Relaxed structures from a DFT study of interstitial O near the interface of amorphous HfO2 on amorphous InGaZn4O7

They can include metastable forms and reference structures, such as a clean host or a free molecule. Learned potentials proposed many of the starting structures, and made any amorphous part.

A periodic cell (Ga11Hf40In11O158Zn44), relaxed in r2SCAN:
264
Lattice="11 0 0 0 11 0 0 0 26.5684" pbc="T T T"
O 4.487 8.559 0.11
O 10.96 7.022 0.545
O 2.987 6.431 0.652
In 1.484 2.452 0.83
O 9.666 9.316 0.768
O 6.842 9.053 0.928
Zn 0.24 10.421 0.904
Zn 7.318 7.16 1.092
O 6.157 5.59 1.262
Zn 2.973 8.309 1.421
Zn 5.797 1.838 1.471
O 1.326 4.415 1.496
O 1.953 9.861 1.47
O 5.114 10.998 1.52
In 8.113 10.609 1.601
O 10.588 1.918 2.03
Zn 4.403 5.933 1.979
Zn 3.292 0.044 2.212
Zn 10.122 7.829 2.164
O 10.326 0.469 2.323
O 7.584 1.521 2.416
O 5.192 3.384 2.499
Zn 5.605 9.187 2.488
O 2.452 1.802 2.563
O 8.741 4.253 2.699
Zn 6.761 4.474 2.742
O 8.356 7.27 2.798
O 4.336 7.808 2.849
Ga 8.999 2.504 2.965
Zn 1.434 5.209 3.22
O 3.395 5.488 3.647
O 7.09 10.014 3.565
O 0.065 6.494 3.667
Zn 0.849 1.978 3.802
In 3.636 3.229 3.774
O 10.233 9.118 3.887
O 3.982 10.602 4.043
In 8.954 5.766 4.179
Zn 5.8 0.275 4.347
Zn 8.209 8.719 4.446
O 1.67 3.599 4.495
Ga 3.673 7.146 4.528
Zn 10.119 10.965 4.547
O 9.885 1.993 4.559
O 2.189 8.373 4.566
O 6.98 4.937 4.658
Ga 0.398 7.953 4.763
O 4.994 2.099 5.007
O 1.213 0.337 5.089
Ga 2.695 10.072 5.176
Zn 6.292 3.412 5.527
O 8.217 7.25 5.703
O 5.008 7.425 5.744
O 9.973 5.002 5.901
Zn 0.965 4.737 5.978
O 8.912 10.49 6.037
Zn 9.508 3.116 6.193
Zn 6.475 6.192 6.164
O 2.263 6.096 6.391
O 6.004 10.885 6.356
O 0.05 7.976 6.563
Zn 4.642 1.31 6.746
Ga 1.136 1.366 6.657
O 7.715 2.467 6.755
Zn 5.335 9.04 6.757
Ga 7.682 0.539 6.915
O 5.298 4.533 6.922
O 3.284 9.558 6.881
O 0.403 3.009 6.956
Zn 10.15 9.612 7.311
O 2.821 1.178 7.396
In 9.431 6.624 7.351
Zn 3.651 5.317 7.498
Zn 1.926 7.645 7.599
O 0.106 0.292 7.738
O 7.587 5.562 7.984
In 6.548 3.675 8.444
O 6.326 8.375 8.352
O 5.211 2.026 8.487
Ga 2.648 10.483 8.464
O 7.706 0.288 8.728
Zn 0.625 3.908 8.748
O 10.656 5.593 8.743
O 9.387 8.437 8.73
O 2.579 4.154 8.923
O 3.496 6.908 8.883
O 1.478 9.085 8.859
Zn 3.308 2.37 9.208
Ga 0.232 0.943 9.463
Zn 4.616 8.381 9.463
Zn 5.743 0.564 9.61
In 6.708 6.479 9.633
O 4.19 10.277 9.587
O 2.035 0.79 9.838
O 10.648 2.61 9.826
In 7.693 9.365 9.793
O 5.343 4.894 10.056
In 10.935 8.956 10.296
Zn 8.279 1.364 10.417
O 7.364 3.123 10.41
O 10.096 10.892 10.398
In 3.289 5.516 10.468
Ga 10.267 5.931 10.483
O 8.415 6.129 10.889
O 6.035 8.017 10.871
O 4.075 2.103 11.039
O 6.899 0.003 11.081
O 0.524 7.13 11.078
Zn 5.576 3.347 11.379
O 8.925 8.873 11.491
In 3.329 10.993 11.526
Zn 8.405 4.274 11.641
O 10.409 4.562 11.731
Zn 10.755 2.637 11.788
O 1.586 9.805 11.924
O 2.278 4.597 12.088
O 3.704 6.893 12.115
Zn 2.057 7.964 12.173
O 9.074 1.601 12.297
Zn 9.408 10.628 12.252
Zn 2.74 2.671 12.396
Zn 8.296 7.399 12.555
Ga 5.157 7.954 12.598
O 4.71 9.75 12.59
Zn 6.384 10.781 12.934
O 1.014 1.828 12.968
Zn 0.569 5.447 13.073
O 5.139 4.011 13.171
O 6.546 7.018 13.42
O 3.701 0.947 13.457
O 8.176 4.102 13.564
Zn 3.483 5.128 13.613
Zn 1.05 10.864 13.685
O 6.536 1.614 13.778
O 1.39 7.117 13.778
Ga 8.267 2.271 13.871
O 9.547 6.663 13.879
O 10.213 9.967 13.873
Zn 6.478 5.081 13.983
Zn 10.748 8.119 14.327
O 7.173 9.581 14.267
O 2.95 3.211 14.397
O 10.934 4.266 14.631
Zn 4.079 10.266 14.598
Hf 4.801 2.234 14.675
O 4.523 8.203 14.711
O 2.189 9.72 14.879
Hf 1.136 2.689 14.984
O 9.323 1.521 15.179
Hf 9.283 5.252 15.338
O 3.115 5.754 15.436
Hf 2.583 7.711 15.419
Hf 8.745 10.32 15.364
Hf 6.511 7.834 15.527
O 0.984 0.85 15.595
O 7.269 5.884 15.613
O 4.764 0.682 16.014
O 5.113 3.761 16.033
O 8.47 8.338 16.107
O 8.207 3.747 16.229
O 0.65 7.939 16.154
O 7.532 0.46 16.526
O 10.247 9.993 16.62
O 1.84 3.304 16.808
Hf 1.312 10.268 16.86
O 5.387 6.559 17.012
O 5.873 9.095 16.998
Hf 3.398 4.619 17.112
O 9.824 6.015 17.12
Hf 8.739 2.051 17.223
O 2.904 8.762 17.189
Hf 6.612 4.701 17.376
Hf 10.098 8.022 17.457
Hf 5.851 0.059 17.657
O 1.955 0.682 18.075
O 10.261 3.5 18.058
Hf 4.472 7.908 18.191
O 10.168 1.017 18.291
O 7.252 2.848 18.329
O 2.982 6.207 18.307
Hf 0.919 2.289 18.512
O 4.897 4.249 18.496
O 0.329 9.376 18.643
O 7.697 5.794 18.743
O 8.752 8.643 18.91
O 7.514 0.27 18.99
O 4.748 9.859 18.968
O 5.101 1.467 19.203
O 2.329 3.773 19.222
Hf 9.58 5.088 19.184
O 0.303 6.82 19.319
Hf 9.378 10.579 19.56
O 5.65 7.397 19.819
Hf 4.203 3.204 20.084
Hf 1.86 5.646 20.08
Hf 7.223 1.96 20.308
Hf 7.674 7.657 20.289
O 8.663 3.61 20.373
Hf 1.086 8.739 20.362
O 0.643 1.968 20.515
O 2.408 10.284 20.543
O 2.781 7.55 20.591
Hf 4.37 10.942 20.559
O 10.96 4.642 20.734
O 8.998 1.091 20.841
O 9 6.379 20.935
O 5.913 3.378 21.108
O 10.897 10.311 21.052
O 3.348 1.639 21.189
O 3.603 4.985 21.173
O 8.37 9.488 21.282
O 6.18 0.493 21.426
Hf 10.021 2.71 21.567
Hf 4.704 7.348 21.651
Hf 1.595 0.68 21.827
O 4.72 9.417 21.896
O 6.719 7.965 22.149
O 10.982 7.958 22.057
O 1.433 5.919 22.295
Hf 10.244 5.863 22.466
O 5.782 5.846 22.594
O 7.89 2.508 22.663
Hf 6.616 10.014 22.714
Hf 9.903 9.824 22.841
O 10.86 1.118 22.939
O 1.771 3.249 22.961
Hf 6.572 4.036 22.968
O 1.696 9.691 22.995
Hf 2.998 4.671 23.129
O 10.336 3.904 23.205
O 3.588 7.22 23.348
O 8.302 5.444 23.435
Hf 1.556 7.68 23.46
O 4.651 3.453 23.623
O 8.311 10.843 23.569
O 2.354 0.983 23.789
O 8.867 8.206 23.754
Hf 7.122 7.042 24.065
O 5.774 0.58 24.239
Hf 0.576 2.438 24.465
O 10.994 6.654 24.46
O 6.112 8.879 24.504
Hf 7.796 1.481 24.657
O 10.83 9.592 24.718
Hf 4.093 1.853 24.838
Zn 9.171 4.102 24.898
O 2.489 5.626 24.864
O 7.214 3.542 24.975
Hf 1.887 10.392 24.988
O 9.591 2.052 25.092
O 5.613 6.057 25.189
O 2.204 8.378 25.274
Hf 3.941 7.114 25.461
O 2.413 2.854 25.593
Hf 9.85 8.016 25.624
O 3.707 10.978 25.724
O 0.014 4.048 25.753
O 8.167 6.96 25.897
O 0.843 0.796 26.124
Hf 5.619 10.17 26.079
O 7.337 0.415 26.349
Zn 5.939 4.383 26.254
O 5.113 2.593 26.364
Hf 1.126 5.579 26.41

A periodic cell (Ga11Hf40In11O158Zn44), relaxed in r2SCAN:
264
Lattice="11 0 0 0 11 0 0 0 26.5684" pbc="T T T"
O 4.339 8.572 0.229
O 10.952 7.101 0.549
O 2.932 6.453 0.686
In 1.413 2.486 0.862
O 9.705 9.459 0.852
O 6.73 8.879 0.968
Zn 0.128 10.777 1.012
Zn 7.353 7.047 1.119
O 6.168 5.507 1.315
Zn 5.899 1.728 1.46
O 1.249 4.452 1.493
Zn 2.803 8.329 1.514
O 1.818 9.936 1.51
In 7.969 10.427 1.605
O 5.124 10.934 1.554
Zn 4.422 5.987 1.983
O 10.858 1.511 2.056
Zn 3.281 0.027 2.184
Zn 10.174 7.896 2.179
O 7.768 1.363 2.334
O 2.602 1.836 2.483
O 5.345 3.218 2.518
Zn 5.503 9.085 2.541
Ga 9.277 2.309 2.726
O 8.869 4.074 2.681
Zn 6.897 4.306 2.694
O 8.436 7.217 2.782
O 4.199 7.755 2.916
Zn 1.463 5.144 3.237
O 3.444 5.375 3.623
O 7.023 9.903 3.599
Zn 0.965 1.812 3.733
In 3.72 3.179 3.737
O 0.108 6.484 3.658
O 10.236 9.151 3.911
O 3.971 10.562 4.033
In 9.033 5.667 4.116
Zn 5.779 0.208 4.378
O 9.93 1.855 4.503
O 1.704 3.495 4.459
Zn 8.203 8.651 4.457
O 7.065 4.861 4.61
Ga 3.59 7 4.638
O 2.169 8.331 4.589
Zn 10.117 10.923 4.716
Ga 0.382 7.937 4.773
O 5.035 2.044 5.018
O 1.25 0.271 5.104
Ga 2.718 10.006 5.185
Zn 6.368 3.343 5.485
O 8.265 7.165 5.672
O 5.032 7.356 5.733
Zn 1.039 4.67 5.923
O 10.04 4.94 5.864
Zn 9.557 3.042 6.088
Zn 6.517 6.124 6.092
O 8.889 10.375 6.115
O 2.38 6.08 6.259
O 6 10.83 6.385
Ga 1.173 1.337 6.645
O 0.081 7.921 6.582
O 7.761 2.407 6.734
Zn 5.359 8.969 6.744
Zn 4.67 1.292 6.759
Ga 7.682 0.488 6.938
O 0.45 2.982 6.933
O 5.346 4.488 6.877
O 3.283 9.469 6.898
In 9.459 6.56 7.329
O 2.849 1.118 7.393
Zn 10.195 9.556 7.38
Zn 3.711 5.294 7.481
Zn 1.989 7.665 7.548
O 0.093 0.293 7.717
O 7.625 5.516 7.975
O 6.347 8.339 8.35
In 6.581 3.645 8.417
O 5.227 2.01 8.496
Ga 2.659 10.455 8.472
Zn 0.64 3.882 8.72
O 10.689 5.569 8.735
O 7.698 0.267 8.753
O 3.488 6.899 8.839
O 9.398 8.381 8.762
O 1.452 9.087 8.844
O 2.604 4.146 8.878
Zn 3.317 2.358 9.203
Ga 0.235 0.929 9.449
Zn 4.633 8.357 9.452
Zn 5.746 0.541 9.621
In 6.734 6.46 9.605
O 4.194 10.251 9.595
O 2.041 0.781 9.83
O 10.672 2.601 9.818
In 7.707 9.343 9.806
O 5.341 4.896 10.02
In 10.946 8.943 10.323
Zn 8.267 1.356 10.429
O 7.367 3.123 10.404
In 3.285 5.515 10.442
O 10.101 10.881 10.393
Ga 10.28 5.92 10.468
O 8.428 6.128 10.88
O 6.05 7.997 10.859
O 4.072 2.104 11.036
O 0.539 7.109 11.086
O 6.902 10.989 11.098
Zn 5.573 3.361 11.359
O 8.937 8.87 11.509
In 3.326 10.991 11.529
Zn 8.409 4.275 11.638
O 10.411 4.559 11.728
Zn 10.763 2.637 11.777
O 1.583 9.801 11.924
O 2.279 4.604 12.066
O 3.711 6.896 12.093
Zn 2.069 7.964 12.183
O 9.077 1.608 12.294
Zn 9.411 10.634 12.252
Zn 2.738 2.678 12.389
Zn 8.297 7.389 12.556
Ga 5.167 7.954 12.577
O 4.709 9.743 12.583
Zn 6.375 10.786 12.947
O 1.016 1.833 12.969
Zn 0.558 5.469 13.069
O 5.141 4.023 13.153
O 6.543 7.031 13.424
O 3.708 0.945 13.456
O 8.174 4.117 13.561
Zn 3.485 5.139 13.592
Zn 1.048 10.876 13.692
O 6.538 1.623 13.779
O 1.391 7.134 13.789
Ga 8.267 2.286 13.864
O 9.553 6.677 13.886
O 10.212 9.982 13.879
Zn 6.474 5.089 13.988
Zn 10.751 8.136 14.339
O 7.162 9.594 14.283
O 2.948 3.22 14.384
O 10.932 4.286 14.634
Zn 4.079 10.273 14.606
Hf 4.801 2.243 14.669
O 4.518 8.223 14.727
O 2.185 9.734 14.885
Hf 1.135 2.709 14.983
O 9.316 1.535 15.177
Hf 9.284 5.275 15.351
O 3.115 5.771 15.412
Hf 2.582 7.729 15.437
Hf 8.742 10.335 15.369
Hf 6.5 7.853 15.539
O 0.986 0.87 15.596
O 7.266 5.906 15.615
O 4.766 0.702 16.02
O 5.108 3.783 16.009
O 8.468 8.361 16.123
O 8.202 3.768 16.222
O 0.649 7.964 16.173
O 7.536 0.47 16.54
O 10.249 10.022 16.624
O 1.844 3.327 16.805
Hf 1.314 10.3 16.871
O 5.368 6.58 17.017
O 5.87 9.112 17.017
Hf 3.395 4.645 17.09
O 9.829 6.052 17.13
Hf 8.735 2.075 17.215
O 2.905 8.799 17.201
Hf 6.6 4.711 17.367
Hf 10.094 8.063 17.471
Hf 5.852 0.078 17.668
O 10.262 3.53 18.025
O 1.942 0.725 18.082
Hf 4.46 7.928 18.211
O 10.154 1.054 18.306
O 7.231 2.848 18.31
O 2.967 6.231 18.282
Hf 0.907 2.331 18.523
O 4.879 4.258 18.478
O 7.68 5.786 18.717
O 0.311 9.437 18.665
O 8.749 8.683 18.933
O 7.505 0.284 19.011
O 4.745 9.883 18.984
O 5.095 1.492 19.215
O 2.311 3.807 19.233
Hf 9.555 5.107 19.163
O 0.324 6.902 19.344
Hf 9.382 10.618 19.567
O 5.661 7.433 19.839
Hf 4.187 3.236 20.078
Hf 1.866 5.691 20.075
Hf 7.211 1.982 20.312
O 8.665 3.622 20.32
Hf 7.669 7.728 20.328
Hf 1.065 8.766 20.375
O 0.62 2.013 20.53
O 2.804 7.611 20.546
O 2.396 10.315 20.532
Hf 4.357 10.977 20.563
O 10.95 4.693 20.718
O 8.987 1.103 20.864
O 8.993 6.415 20.894
O 5.902 3.421 21.088
O 3.618 5.055 21.139
O 10.884 10.355 21.083
O 3.324 1.673 21.179
O 8.354 9.531 21.321
O 6.17 0.517 21.442
Hf 9.974 2.741 21.59
Hf 4.693 7.423 21.661
Hf 1.579 0.701 21.808
O 4.696 9.468 21.926
O 10.926 8.016 22.088
O 6.701 8.001 22.184
O 1.437 6.002 22.276
Hf 10.265 5.906 22.407
O 7.92 2.591 22.604
O 5.695 5.884 22.66
Hf 6.579 10.078 22.775
Hf 6.614 4.084 22.927
Hf 9.825 9.925 22.87
O 10.886 1.217 22.961
O 1.901 3.412 23.035
O 1.703 9.74 22.997
Hf 3.152 4.838 23.139
O 10.369 3.967 23.196
O 3.538 7.223 23.343
O 8.295 5.546 23.363
Hf 1.507 7.738 23.477
O 4.705 3.494 23.65
O 8.257 10.969 23.619
O 2.371 1.052 23.768
O 8.753 8.36 23.848
Hf 7.083 7.074 24.109
O 5.735 0.577 24.216
Hf 0.722 2.551 24.426
O 10.941 6.723 24.47
O 5.937 8.832 24.529
O 10.81 9.642 24.709
Hf 4.098 1.896 24.84
Hf 7.629 1.505 24.863
O 9.609 2.075 24.941
O 7.282 3.65 24.911
Zn 9.196 4.221 24.861
O 2.47 5.676 24.894
Hf 1.842 10.454 24.98
O 5.574 6.098 25.268
O 2.178 8.438 25.276
Hf 3.896 7.164 25.497
Hf 9.832 8.092 25.644
O 3.657 0.027 25.748
O 2.507 2.888 25.685
O 0.031 4.065 25.725
O 8.194 6.938 25.905
O 0.818 0.899 26.027
Hf 5.486 10.102 26.114
Zn 5.998 4.387 26.249
O 7.211 0.173 26.334
O 9.046 2.026 26.317
O 5.388 2.481 26.267
Hf 1.102 5.628 26.431

A periodic cell (Ga11Hf40In11O158Zn44), relaxed in r2SCAN:
264
Lattice="11 0 0 0 11 0 0 0 26.5684" pbc="T T T"
O 4.456 8.572 0.086
O 10.966 7.033 0.544
O 2.989 6.396 0.647
In 1.527 2.422 0.834
O 9.716 9.389 0.822
O 6.817 9.041 0.896
Zn 0.277 10.493 0.926
Zn 7.313 7.158 1.089
O 6.183 5.588 1.251
Zn 2.975 8.281 1.414
Zn 5.576 1.896 1.525
O 1.3 4.387 1.483
O 5.088 10.991 1.51
O 1.927 9.817 1.574
In 8.054 10.593 1.607
O 9.54 1.279 1.805
Zn 4.368 5.778 1.972
O 10.988 1.175 2.056
Zn 10.152 7.855 2.168
Zn 3.287 10.997 2.257
O 4.989 3.574 2.424
Zn 5.597 9.178 2.502
O 2.511 1.792 2.566
Zn 6.711 4.449 2.738
O 8.687 4.1 2.76
O 8.399 7.229 2.772
O 4.36 7.759 2.801
O 7.099 1.528 2.875
Ga 8.724 2.347 3.138
Zn 1.373 5.203 3.202
O 7.155 9.933 3.515
O 3.307 5.513 3.693
O 0.048 6.518 3.671
Zn 0.837 1.882 3.777
In 3.555 3.27 3.829
O 10.271 9.163 3.901
O 4.087 10.578 4.045
Zn 5.924 0.417 4.21
In 8.934 5.71 4.152
Zn 8.232 8.654 4.417
O 1.55 3.568 4.452
Ga 3.709 7.177 4.477
O 9.864 1.867 4.551
O 6.93 4.942 4.64
O 2.22 8.382 4.607
Zn 10.149 10.902 4.729
Ga 0.424 7.962 4.773
O 4.897 2.184 5.033
O 1.261 0.324 5.113
Ga 2.776 10.082 5.179
Zn 6.25 3.431 5.545
O 8.214 7.212 5.686
O 5.01 7.448 5.726
O 9.936 4.957 5.879
Zn 0.921 4.703 5.965
O 8.902 10.438 6.128
Zn 9.507 3.073 6.2
Zn 6.46 6.201 6.157
O 6.037 10.928 6.253
O 2.179 6.031 6.487
O 0.027 7.956 6.564
Zn 4.638 1.268 6.723
Ga 1.161 1.362 6.675
O 7.71 2.464 6.737
Zn 5.38 9.081 6.71
Ga 7.67 0.539 6.927
O 5.305 4.572 6.949
O 3.377 9.651 6.887
O 0.383 2.985 6.961
In 9.421 6.599 7.337
O 2.828 1.214 7.434
Zn 10.17 9.583 7.382
Zn 3.633 5.297 7.511
O 0.117 0.284 7.741
Zn 1.827 7.537 7.692
O 7.602 5.548 7.994
O 6.331 8.387 8.327
O 5.228 2.01 8.468
In 6.546 3.669 8.452
Ga 2.657 10.47 8.469
O 7.686 0.286 8.739
Zn 0.638 3.906 8.748
O 10.681 5.601 8.729
O 9.391 8.4 8.765
O 1.462 9.075 8.836
O 2.586 4.136 8.948
O 3.482 6.898 8.902
Zn 3.322 2.353 9.201
Zn 4.621 8.373 9.422
Ga 0.236 0.939 9.467
Zn 5.735 0.564 9.627
In 6.718 6.475 9.628
O 4.191 10.265 9.603
O 10.658 2.608 9.824
In 7.694 9.36 9.797
O 2.033 0.761 9.852
O 5.355 4.889 10.065
In 10.947 8.96 10.33
Zn 8.275 1.357 10.424
O 7.371 3.118 10.412
O 10.089 10.89 10.395
In 3.302 5.501 10.482
Ga 10.272 5.933 10.469
O 8.424 6.129 10.886
O 6.039 8.016 10.851
O 4.088 2.09 11.032
O 0.538 7.12 11.073
O 6.901 10.998 11.093
Zn 5.585 3.338 11.385
O 8.929 8.876 11.502
In 3.328 10.978 11.531
Zn 8.414 4.274 11.637
O 10.415 4.562 11.719
Zn 10.762 2.638 11.786
O 1.58 9.783 11.92
O 2.281 4.587 12.095
O 3.716 6.879 12.128
Zn 2.07 7.947 12.178
O 9.079 1.604 12.3
Zn 9.399 10.632 12.258
Zn 2.75 2.661 12.393
Zn 8.305 7.395 12.555
Ga 5.169 7.949 12.581
O 4.713 9.739 12.593
Zn 6.381 10.781 12.944
O 1.02 1.818 12.962
Zn 0.568 5.445 13.069
O 5.142 4.007 13.173
O 6.552 7.022 13.413
O 3.71 0.94 13.453
O 8.178 4.105 13.559
Zn 3.485 5.121 13.619
Zn 1.048 10.86 13.687
O 6.54 1.616 13.782
O 1.392 7.112 13.782
Ga 8.271 2.274 13.874
O 9.555 6.662 13.877
O 10.214 9.967 13.876
Zn 6.481 5.084 13.976
Zn 10.752 8.118 14.332
O 7.174 9.583 14.275
O 2.951 3.201 14.395
O 10.931 4.261 14.624
Zn 4.082 10.261 14.603
Hf 4.803 2.233 14.678
O 4.527 8.204 14.723
O 2.19 9.717 14.874
Hf 1.134 2.684 14.977
O 9.329 1.524 15.18
Hf 9.284 5.253 15.335
O 3.114 5.752 15.438
Hf 2.589 7.709 15.421
Hf 8.751 10.318 15.371
Hf 6.515 7.838 15.527
O 0.987 0.847 15.592
O 7.269 5.887 15.606
O 4.765 0.68 16.015
O 5.108 3.76 16.035
O 8.477 8.338 16.11
O 8.202 3.748 16.221
O 0.655 7.941 16.157
O 7.537 0.463 16.529
O 10.253 9.993 16.627
O 1.834 3.305 16.8
Hf 1.317 10.268 16.861
O 5.39 6.564 17.012
O 5.882 9.097 17.004
Hf 3.393 4.62 17.115
O 9.825 6.016 17.114
Hf 8.74 2.058 17.222
O 2.911 8.77 17.187
Hf 6.611 4.708 17.372
Hf 10.108 8.02 17.465
Hf 5.854 0.062 17.659
O 1.954 0.688 18.073
O 10.257 3.505 18.052
Hf 4.477 7.913 18.189
O 10.167 1.023 18.291
O 7.253 2.855 18.327
O 2.981 6.216 18.304
Hf 0.917 2.295 18.504
O 4.898 4.259 18.493
O 0.341 9.375 18.646
O 7.696 5.801 18.737
O 8.758 8.65 18.915
O 7.514 0.275 18.994
O 4.751 9.864 18.971
O 5.108 1.473 19.201
O 2.329 3.784 19.206
Hf 9.579 5.095 19.177
O 0.29 6.819 19.305
Hf 9.378 10.588 19.56
O 5.648 7.404 19.822
Hf 4.204 3.215 20.079
Hf 1.854 5.653 20.073
Hf 7.221 1.968 20.309
Hf 7.671 7.666 20.289
O 8.661 3.617 20.373
Hf 1.089 8.753 20.372
O 0.638 1.982 20.508
O 2.412 10.297 20.536
O 2.775 7.552 20.596
Hf 4.374 10.953 20.558
O 10.957 4.65 20.727
O 8.995 1.097 20.845
O 8.99 6.382 20.933
O 10.895 10.323 21.048
O 5.912 3.39 21.104
O 3.344 1.653 21.167
O 3.59 4.982 21.171
O 8.367 9.502 21.287
O 6.176 0.507 21.434
Hf 10.016 2.72 21.565
Hf 4.704 7.361 21.657
Hf 1.595 0.697 21.809
O 4.721 9.428 21.899
O 10.973 7.96 22.053
O 6.721 7.977 22.152
O 1.423 5.918 22.293
Hf 10.233 5.871 22.462
O 5.782 5.859 22.588
O 7.885 2.519 22.669
Hf 6.621 10.024 22.715
Hf 9.9 9.841 22.842
O 10.868 1.115 22.94
O 1.76 3.24 22.954
Hf 6.569 4.048 22.964
O 1.69 9.678 22.967
Hf 2.981 4.667 23.122
O 10.328 3.915 23.196
O 3.584 7.223 23.349
O 8.298 5.459 23.439
Hf 1.548 7.673 23.457
O 4.647 3.464 23.616
O 8.307 10.857 23.587
O 2.403 0.975 23.744
O 8.869 8.227 23.761
Hf 7.128 7.064 24.072
O 5.773 0.592 24.255
Hf 0.566 2.437 24.47
O 10.979 6.668 24.464
O 6.117 8.899 24.502
Hf 7.787 1.493 24.679
O 10.833 9.607 24.711
Hf 4.09 1.86 24.822
O 2.465 5.633 24.85
Zn 9.164 4.114 24.888
Hf 1.895 10.395 24.938
O 7.209 3.552 24.972
O 9.586 2.059 25.081
O 5.617 6.076 25.187
O 2.192 8.381 25.269
Hf 3.932 7.107 25.46
O 2.409 2.865 25.582
Hf 9.865 8.044 25.634
O -0.001 4.056 25.736
O 3.69 10.994 25.728
O 8.182 6.992 25.9
O 0.864 0.801 26.048
Hf 5.597 10.184 26.08
Zn 5.951 4.397 26.248
O 7.301 0.475 26.407
O 5.095 2.615 26.36
Hf 1.114 5.572 26.403
